Computed values

PBEsol predicts that Cd2ZnHg5S2Te6 in Cm has an alloy formation enthalpy from the Pmm2 parent compounds CdHg3STe3 and CdZn3STe3 of 1.986 meV atom⁻¹.